Computed values

We ran SevenNet-0 (machine-learned potential) on Ga at the Mg position (GaMg) (4-fold site) in Mg2AlN2I (I-4m2, No. 119) (1 out of 10) and found that its energy of substitution is 0.35 eV.

We ran LDA on vanadium at the Nb position in NbP2O7 (Pa-3, No. 205) (1 out of 4) (remark: doubtful: it includes the strain energy of another functional's geometry) and found that its energy of substitution is -0.36 eV.

We ran PBE+D3(BJ) on As at the Se position (AsSe) in β-InSe (1 out of 16) and found that its energy of substitution is 1.56 eV.

When P substituting for As (site 1 of 8) in InGa3As4 (Cm) (1 in 24) is calculated with r²SCAN (remark: doubtful: it includes the strain energy of another functional's geometry), the energy of substitution is -0.02 eV.

When Sn substituting for Ti in Ti2HfCN2 (I4/mmm) (1 in 10) is calculated with r²SCAN (remark: doubtful: it includes the strain energy of another functional's geometry), the energy of substitution is 5.82 eV.

When P at the Ge position (PGe) (site 3 of 9) in ordered Sn0.25Ge0.75 (P3m1, No. 156) (1 out of 27) is calculated with r²SCAN (remark: doubtful), the energy of substitution is 0.64 eV.

We ran MACE-MPA-0 (machine-learned potential) on As at the C position (AsC) in MoCSi (I4mm, No. 107) (1 out of 9) and found that its energy of substitution is -0.89 eV.

When Ag at the Ru position (AgRu) in Heusler TiAlRu2 (Fm-3m, No. 225) (1 out of 16) is calculated with PBE (remark: doubtful: it includes the strain energy of another functional's geometry), the energy of substitution is 0.65 eV.

We ran LDA on Ge substituting for Ga in InGaSe2 (P-3m1) (under -1.2% of biaxial strain in the (0001) plane, 1 in 8) (remark: doubtful: it includes the strain energy of another functional's geometry) and found that its energy of substitution is 1.41 eV.

When Hf at the Bi position (HfBi) (site 2 of 3) in Bi3SbTe6 (R3m, No. 160) (1 out of 12) is calculated with r²SCAN+rVV10+SOC (remark: doubtful: it includes the strain energy of another functional's geometry), the energy of substitution is -1.73 eV.

We ran PET-OMat-S (machine-learned potential) on Zn at the Mg position (ZnMg) in MgAl4 (P-1, No. 2) (1 out of 7) and found that its energy of substitution is -0.05 eV.

When Mn at the Fe position (MnFe) (14-fold site) in Fe6Al2C (P4/mmm, No. 123) (1 out of 24) is calculated with SevenNet-l3i5 (machine-learned potential), the energy of substitution is -0.05 eV.

When N substituting for C (site 2 of 3) in Ti8C5 (R-3m) (1 in 10) is calculated with SevenNet-l3i5 (machine-learned potential), the energy of substitution is -1.48 eV.

When Sb at the Se position (SbSe) in MoSeTe (P-6m2, No. 187) (1 out of 8) is calculated with optB86b-vdW (remark: doubtful: it includes the strain energy of another functional's geometry), the energy of substitution is 1.65 eV.

We ran r²SCAN on Si at the Al position (SiAl) (site 1 of 2) in InB2AlP4 (Amm2, No. 38) (1 out of 4) and found that its energy of substitution is 1.58 eV.

When V substituting for W (next to 3 S and 3 Se) in W2SSe3 (P3m1) (1 in 8) is calculated with PET-OMAD-S+D3(BJ) (machine-learned potential), the energy of substitution is -0.59 eV.